Computed values

the lanthanum platinum oxide La2Pt2O5 (P42/m) was studied in r2SCAN, where its hole polaron mass equals 11 m_e. Within r2SCAN, stannite copper magnesium tin sulfide is found to have a hole polaron mass of 0.98 m_e. Within r2SCAN, chalcopyrite silver aluminum diselenide is found to have a hole polaron mass of 0.93 m_e. Within r2SCAN+rVV10 and r2SCAN, Sr5Sn2P6 (Pbam) is found to have a hole polaron mass of 0.69 m_e. Within r2SCAN, Mg2Si2As3P (C2) is found to have a hole polaron mass of 0.41 m_e. Within r2SCAN, CeHf7O16 (P1) is found to have a hole polaron mass of 6.8 m_e. chalcopyrite copper indium sulfide was studied in r2SCAN, where its hole polaron mass equals 1.1 m_e. Within r2SCAN, MgZnS2 (Pmn21) is found to have a hole polaron mass of 1.7 m_e. Ag2SiS3 (Cmc21) was studied in r2SCAN, where its hole polaron mass equals 1.6 m_e. Within r2SCAN+rVV10 and r2SCAN, ordered In0.875Al0.125As (F-43m) is found to have a hole polaron mass of 0.47 m_e. O1 S2 Y2 (P21/c) was studied in r2SCAN, where its hole polaron mass equals 1.8 m_e. Within r2SCAN, ordered In0.25Al0.75P (P-43m) is found to have a hole polaron mass of 0.70 m_e. Within r2SCAN, Cd1 Cu2 Ge1 S2 Se2 (C2) is found to have a hole polaron mass of 0.70 m_e. ZnBeSe2 (Pmn21) was studied in r2SCAN, where its hole polaron mass equals 0.68 m_e. Within r2SCAN, ordered Mg0.5Cd0.5SiP2 (I-4) is found to have a hole polaron mass of 0.56 m_e. Within r2SCAN+rVV10 and r2SCAN, GaAlTeS (P3m1) is found to have a hole polaron mass of 0.54 m_e. Within r2SCAN, GeB4O7 (Pmn21) is found to have a hole polaron mass of 5.1 m_e. Within r2SCAN+rVV10 and r2SCAN, ordered CdSe0.5S0.5 (I-42d) is found to have a hole polaron mass of 0.99 m_e. ordered Cd0.5Zn0.5S (Pmc21) was studied in r2SCAN, where its hole polaron mass equals 1.1 m_e. Within r2SCAN+rVV10 and r2SCAN, indium sulphide (Imm2) is found to have a hole polaron mass of 3.2 m_e. ordered CuIn0.5Al0.5Se1.5S0.5 (P1) was studied in r2SCAN, where its hole polaron mass equals 0.94 m_e. Within r2SCAN+rVV10 and r2SCAN, Ge1 Pd1 S3 (C2/m) is found to have a hole polaron mass of 1.2 m_e. orthorhombic antiperovskite Ca3PN was studied in r2SCAN, where its hole polaron mass equals 1.1 m_e. Within r2SCAN, ordered Zr0.75Ti0.25O2 (I-42m) is found to have a hole polaron mass of 4.9 m_e.